formula & symmetry & theory & result & measured \\
\hline
LiAmTi2O6 & Pmc21 & DFT (r2SCAN) & m$_e$*[010] 4.5 m_e; m$_e$* along c 11 m_e & - \\
BiCrO3 & Pnma & r2SCAN+U & average QTAIM atomic volume of Bi 16.2 Å3; average QTAIM atomic volume of Cr 7.5 Å3; average QTAIM atomic volume of O 11.5 Å3 & - \\
monoclinic Tl$_2$PbCeSe$_4$ & P2/m & r2SCAN+rVV10 shifted to the HSE06 gap & refractive index n for 589 nm light polarised at 51° to the c axis 3.38; index of refraction along b at a wavelength of 589 nm 3.39; n(589 nm) at 33° from the a axis 3.49 & - \\
Fe2N & P-1 & DFT (r2SCAN) & bulk modulus 170 GPa & Fe2N (ζ, Pbcn): bulk modulus 162 GPa \\